Calculated properties

We ran r2SCAN+D3(BJ) on CuCNO (P63mc) and found that its ΔH_f is -0.16 eV/atom.

When ordered In0.5Al0.5P0.375As0.625 (Cm) is calculated with DFT (PBEsol), the ΔH_f is -0.33 eV/atom.

When Ca3Tl3SeS2Cl3 (Cm) is calculated with rev-vdW-DF2 (remark: doubtful: it includes the strain energy of another functional's geometry), the ΔH_f is -1.69 eV/atom.

When ordered Sn0.25Ge0.125Si0.625 (P3m1) is calculated with DFT (PBEsol), the ΔH_f is 0.14 eV/atom.

When Ba2Mg2SiGe (Pmc21) is calculated with MACE-MPA-0 (machine-learned potential), the ΔH_f is -0.42 eV/atom.

We ran PET-OMat-S (machine-learned potential) on CuAgMnSnSe4 (I-4) and found that its ΔH_f is -0.32 eV/atom.

We ran r2SCAN meta-GGA on Cs2Cd2F4BrCl (I4mm) and found that its ΔH_f is -2.30 eV/atom.

When RbLi5O6 (Imm2) is calculated with MACE-MPA-0 (machine-learned potential), the ΔH_f is -1.34 eV/atom.

When BaScAgS2Se (Cmcm) is calculated with vdW-DF (remark: doubtful: it includes the strain energy of another functional's geometry), the ΔH_f is -1.64 eV/atom.

We ran HSE06 hybrid DFT on Ti2CoIr3 (R-3m) and found that its ΔH_f is -0.33 eV/atom.

When SnGe3SeTe3 (R3m) is calculated with PBEsol+SOC (remark: doubtful: it includes the strain energy of another functional's geometry), the ΔH_f is -0.17 eV/atom.

We ran MS-PBEl on Ba4Sc4AsP3 (I4mm) (remark: doubtful: it includes the strain energy of another functional's geometry) and found that its ΔH_f is -0.99 eV/atom.